{"compound": "non-crystalline Si3N4 with 4.3 surface NH2 and 4.3 surface NH per square nanometer", "system": "reaction N-H* + Mo(MeCp)(CO)2(NO) → N-Mo(CO)2(NO)* + MeCpH (Mo(MeCp)(CO)2(NO) = dicarbonyl(methylcyclopentadienyl)(nitrosyl)molybdenum), lateral cell area 1.16 nm², under 10 Pa of gas", "method": "transition-state theory on optB88-vdW//r2SCAN+rVV10", "remark": "r2SCAN+rVV10 missed its lab check on sticking probabilities; its edge-sharing tetrahedra may be unusually reactive; one patch of a glass that a learned potential made; the slab has a lower form; with estimated vibrations", "common logarithm of the forward reaction rate coefficient (per second, from the adsorbed state) at 250 °C": -0.8}
{"compound": "amorphous SiO2 with 4.1 OH per nm²", "system": "reaction [C2H3O2]* + Hf(NMe2)4 → NMe2* + [C2H3O2]Hf(NMe2)3 (Hf(NMe2)4 = tetrakis(dimethylamido)hafnium) at a full inhibitor layer of acetic acid (bound by AcOH + OH* → C2H3O2* + H2O; 3.4 per nm²), less one molecule per cell,, 1.45 nm² cell, gas at 10 Pa", "method": "transition-state theory on ωB97M-V//r2SCAN+rVV10", "remark": "not checked against measurements; an unconfirmed saddle; one patch of a glass that a learned potential made; the slab has a lower form; with estimated vibrations", "common logarithm of the forward reaction rate coefficient (per second, from the adsorbed state) at 250 °C": 10.4}
{"compound": "bare W(110)", "system": "reaction [C5H7O2]* + Mo(PhEt)2 → [C5H7O2]Mo(PhEt)* + PhEt (Mo(PhEt)2 = bis(ethylbenzene)molybdenum) at a full inhibitor layer of acetylacetone (enol) (bound by Hacac → C5H7O2* + ½ H2; 2.7 per nm²), 1.48 nm² cell, gas at 10 Pa", "method": "transition-state theory on optB88-vdW//r2SCAN+rVV10", "remark": "not checked against measurements; from a constrained structure, not a true saddle; the constraint may raise the top; with estimated vibrations", "common logarithm of the forward reaction rate coefficient (per second, from the adsorbed state) at 250 °C": -19.3}
{"compound": "m-ZrO2(-111) hydroxylated with 4.5 bridging OH nm⁻²", "system": "reaction MoCl5 → MoCl4* + Cl* at a full inhibitor layer of acetylacetone (enol) (bound by Hacac + OH* → C5H7O2* + H2O; 3.0 per nm²), lateral cell area 1.33 nm², under 10 Pa of gas", "method": "transition-state theory on optB88-vdW//r2SCAN+rVV10", "remark": "not checked against measurements; an unconfirmed saddle; the adsorbed precursor is ionized, so this holds only at about one per cell; with estimated vibrations", "common logarithm of the forward reaction rate coefficient (per second, from the adsorbed state) at 400 °C": 3.5}
{"compound": "clean C54-TiSi2(001) surface", "system": "reaction Hf(NMe2)4 → Hf(NMe2)3* + NMe2* (Hf(NMe2)4 = tetrakis(dimethylamido)hafnium) at a full inhibitor layer of bis(dimethylamino)dimethylsilane (bound by SiMe2(NMe2)2 → SiC4H12N* + C2H6N*; 1.3 per nm²), lateral cell area 1.57 nm², under 10 Pa of gas", "method": "transition-state theory on optB88-vdW//r2SCAN+rVV10", "remark": "not checked against measurements; the inhibitors move aside, over an unknown barrier; the slab has a lower form; with estimated vibrations", "common logarithm of the forward reaction rate coefficient (per second, from the adsorbed state) at 250 °C": -23.3}
{"compound": "clean TiN(100) surface", "system": "reaction SiMe2(NMe2)2 → C6H17N2Si* + H* (by C-H scission, on the surface's metal atoms; SiMe2(NMe2)2 = bis(dimethylamino)dimethylsilane), lateral cell area 1.16 nm², under 10 Pa of gas", "method": "transition-state theory on optB88-vdW//r2SCAN+rVV10", "remark": "r2SCAN+rVV10 missed its lab check on sticking probabilities; with estimated vibrations", "common logarithm of the forward reaction rate coefficient (per second, from the adsorbed state) at 250 °C": -3.5}
{"compound": "a-Al2O3 slab with 7.2 surface OH per nm²", "system": "reaction O-[C4H12NSi]* + Mo(NtBu)2(NMe2)2 → O-Mo(NtBu)2(NMe2)* + [C4H12NSi]NMe2 (Mo(NtBu)2(NMe2)2 = bis(tert-butylimido)bis(dimethylamido)molybdenum) at a full inhibitor layer of bis(dimethylamino)dimethylsilane (bound by SiMe2(NMe2)2 + H* → SiC4H12N* + C2H7N; 1.8 per nm²), lateral cell area 1.11 nm², under 10 Pa of gas", "method": "transition-state theory on rev-vdW-DF2//r2SCAN+rVV10", "remark": "not checked against measurements; a higher saddle may lie on the way; an unconfirmed saddle; crowded by its periodic images; one patch of a glass that a learned potential made; the slab has a lower form; with estimated vibrations", "common logarithm of the forward reaction rate coefficient (per second, from the adsorbed state) at 250 °C": -23.7}
{"compound": "a-HfO2 slab with 6.7 surface OH per nm²", "system": "reaction HfCl4 → HfCl3* + Cl* at a full inhibitor layer of butylamine (bound by BuNH2 + OH* → C4H10N* + H2O; 4.2 per nm²), less one molecule per cell,, lateral cell area 1.19 nm², under 10 Pa of gas", "method": "transition-state theory on optB88-vdW//r2SCAN+rVV10", "remark": "not checked against measurements; an unconfirmed saddle; one patch of a glass that a learned potential made; with estimated vibrations", "common logarithm of the forward reaction rate coefficient (per second, from the adsorbed state) at 250 °C": 8.5}
{"compound": "Co (0001), bare", "system": "reaction HfCp(NMe2)3 → Hf(NMe2)3* + C5H5* (HfCp(NMe2)3 = (cyclopentadienyl)tris(dimethylamido)hafnium), lateral cell area 0.84 nm², under 10 Pa of gas", "method": "transition-state theory on rev-vdW-DF2//r2SCAN+rVV10", "remark": "this method missed its lab check on sticking probabilities; crowded by its periodic images; from a constrained structure, not a true saddle; with estimated vibrations", "common logarithm of the forward reaction rate coefficient (per second, from the adsorbed state) at 250 °C": 12.3}
{"compound": "amorphous WO3 with 4.1 OH/nm² (model of the native oxide on W)", "system": "reaction Ru(tmm)(CO)3 → Ru(tmm)(CO)2* + CO (Ru(tmm)(CO)3 = tricarbonyl(trimethylenemethane)ruthenium) at a full inhibitor layer of butylphosphonic acid (bound by BuPO3H2 + OH* → PC4H10O3* + H2O; 1.4 per nm²), less one molecule per cell,, lateral cell area 1.46 nm², under 10 Pa of gas", "method": "transition-state theory on optB88-vdW//r2SCAN+rVV10", "remark": "not checked against measurements; an unconfirmed saddle; one patch of a glass that a learned potential made; with estimated vibrations", "common logarithm of the forward reaction rate coefficient (per second, from the adsorbed state) at 250 °C": -1.2}
{"compound": "Cu2O(100) with 5.6 bridging OH per 100 Å² (model for the native oxide on copper)", "system": "reaction Ru(PhEt)(Et-chd) → C16H21Ru* + H* (by C-H scission; Ru(PhEt)(Et-chd) = (1-ethyl-1,4-cyclohexadiene)(ethylbenzene)ruthenium), lateral cell area 1.43 nm², under 10 Pa of gas", "method": "transition-state theory on optB88-vdW//r2SCAN+rVV10", "remark": "r2SCAN+rVV10 missed its lab check on sticking probabilities; a lower path may exist; crowded by its periodic images; with estimated vibrations", "common logarithm of the forward reaction rate coefficient (per second, from the adsorbed state) at 250 °C": -2.7}
{"compound": "Ru (0001), bare", "system": "reaction RuCp2 → C10H9Ru* + H* (by C-H scission; RuCp2 = bis(cyclopentadienyl)ruthenium) at a full inhibitor layer of acetic acid (bound by AcOH → C2H3O2* + ½ H2; 7.6 per nm²), lateral cell area 1.57 nm², under 10 Pa of gas", "method": "transition-state theory on optB88-vdW//r2SCAN+rVV10", "remark": "not checked against measurements; from a constrained structure, not a true saddle; the inhibitors move aside, over an unknown barrier; with estimated vibrations", "common logarithm of the forward reaction rate coefficient (per second, from the adsorbed state) at 250 °C": -49.7}